DFT results

yttrium scandium arsenide (Y3ScAs4) (Cmmm)
functional: DFT (r2SCAN)
Vzz at the Sc nucleus: -0.09 ×10²¹ V/m²
asymmetry parameter η of the Sc EFG tensor: 0.08
magnitude of the Sc quadrupole coupling constant: 0.484 MHz
highest-frequency Sc NQR line: 0.104 MHz